Calculations on a substitutional copper impurity at the zinc site (site 1 of 3) in Cd₂HgZn₃S₆ (P3m1, #156) (1/12 substitution) with DFT (LDA) yield a calculated widest band gap in the vicinity of the Fermi level of 0.782 eV and a calculated highest occupied to lowest unoccupied eigenvalue gap of 0.000 eV.